Calculated properties

β-Si3N4(0001) slab carrying 6.0 OH and 6.0 NH surface groups per nm², tetrakis(dimethylamido)molybdenum adsorbed, 1.50 nm² supercell, gas pressure 10 Pa
functional: transition-state theory on rev-vdW-DF2//r2SCAN+rVV10
remark: not checked against measurements; the slab has a lower form
log10 of the equilibrium fractional coverage by the intact molecule, ignoring reactions (250 °C): -6.7

clean Ru(0001) surface, trimethylaluminium adsorbed, 1.01 nm² supercell, gas pressure 10 Pa
functional: transition-state theory on rev-vdW-DF2//r2SCAN+rVV10
remark: this method missed its lab check on desorption
log10 of the equilibrium fractional coverage by the intact molecule, ignoring reactions (250 °C): 0.0

clean W(110) surface, Mo(CO)6 adsorbed on a full inhibitor layer of hexafluoroacetylacetone (enol) (bound by Hhfac → C5HO2F6* + ½ H2; 2.0 per nm²), 1.48 nm² supercell, gas pressure 10 Pa
functional: transition-state theory on optB88-vdW//r2SCAN+rVV10
remark: not checked against measurements; with estimated vibrations
log10 of the equilibrium fractional coverage by the intact molecule, ignoring reactions (250 °C): -7.4

amorphous HfO2 with 6.7 OH/nm², methoxo(methyl)bis(methylcyclopentadienyl)hafnium adsorbed, 1.19 nm² supercell, gas pressure 10 Pa
functional: transition-state theory on optB88-vdW//r2SCAN+rVV10
remark: not checked against measurements; one patch of a glass that a learned potential made
log10 of the equilibrium fractional coverage by the intact molecule, ignoring reactions (250 °C): -0.2

amorphous Al2O3 with 7.2 OH/nm², MoO2Br2 adsorbed, 1.11 nm² supercell, gas pressure 10 Pa
functional: transition-state theory on HSE06-D3(BJ)//r2SCAN+rVV10
remark: not checked against measurements; includes a surface proton's move; one patch of a glass that a learned potential made; the slab has a lower form
log10 of the equilibrium fractional coverage by the intact molecule, ignoring reactions (250 °C): 0.0

amorphous SiO2 with 4.1 OH/nm², MoCl5 adsorbed on a full inhibitor layer of acetic acid (bound by AcOH + OH* → C2H3O2* + H2O; 3.4 per nm²), less one molecule per cell,, 1.45 nm² supercell, gas pressure 10 Pa
functional: transition-state theory on r2SCAN+rVV10
remark: not checked against measurements; one patch of a glass that a learned potential made; the slab has a lower form; with estimated vibrations
log10 of the equilibrium fractional coverage by the intact molecule, ignoring reactions (400 °C): -5.2

bare TiN(100), HfCl4 adsorbed on a full inhibitor layer of butylphosphonic acid (bound by BuPO3H2 → PC4H10O3* + ½ H2; 5.6 per nm²), 1.78 nm² cell, gas at 10 Pa
functional: transition-state theory on rev-vdW-DF2//r2SCAN+rVV10
remark: not checked against measurements; its electronic state is in doubt; with estimated vibrations
log10 of the equilibrium fractional coverage by the intact molecule, ignoring reactions (250 °C): -10.8

clean Cu(111) surface, (cyclopentadienyl)tris(dimethylamido)hafnium adsorbed on a full inhibitor layer of diethyl sulfide (bound by Et2S → C4H9S* + ½ H2; 2.7 per nm²), 1.48 nm² supercell, gas pressure 10 Pa
functional: transition-state theory on optB88-vdW//r2SCAN+rVV10
remark: not checked against measurements; with estimated vibrations
log10 of the equilibrium fractional coverage by the intact molecule, ignoring reactions (250 °C): -7.0

amorphous Ta2O5 with 4.7 OH/nm², 3-hexyne adsorbed, 1.27 nm² supercell, gas pressure 10 Pa
functional: transition-state theory on HSE06-D3(BJ)//r2SCAN+rVV10
remark: not checked against measurements; one patch of a glass that a learned potential made; the slab has a lower form
log10 of the equilibrium fractional coverage by the intact molecule, ignoring reactions (250 °C): -2.9

amorphous TiO2 with 4.1 OH/nm², HfCl4 adsorbed on a full inhibitor layer of (dimethylamino)trimethylsilane (bound by SiMe3(NMe2) + H* → SiC3H9* + C2H7N; 3.4 per nm²), less one molecule per cell,, 1.46 nm² supercell, gas pressure 10 Pa
functional: transition-state theory on rev-vdW-DF2//r2SCAN+rVV10
remark: not checked against measurements; one patch of a glass that a learned potential made; with estimated vibrations
log10 of the equilibrium fractional coverage by the intact molecule, ignoring reactions (250 °C): -1.5

clean Mo(110) surface, MoO2Br2 adsorbed on a full inhibitor layer of aniline (bound by aniline → C6H6N* + ½ H2; 2.6 per nm²), 1.54 nm² supercell, gas pressure 10 Pa
functional: transition-state theory on r2SCAN+rVV10
remark: not checked against measurements; the adsorbed precursor has a lower state, perhaps behind a barrier; the inhibitors move aside, over an unknown barrier; with estimated vibrations
log10 of the equilibrium fractional coverage by the intact molecule, ignoring reactions (400 °C): -4.5

hydroxylated monoclinic ZrO2(-111) facet bearing 4.5 bridging OH groups per square nanometer, MoCl5 adsorbed on a full inhibitor layer of acetylacetone (enol) (bound by Hacac + OH* → C5H7O2* + H2O; 3.0 per nm²), less one molecule per cell,, 1.33 nm² supercell, gas pressure 10 Pa
functional: transition-state theory on optB88-vdW//r2SCAN+rVV10
remark: not checked against measurements; the reference layer relaxed to a lower form; with estimated vibrations
log10 of the equilibrium fractional coverage by the intact molecule, ignoring reactions (400 °C): -6.6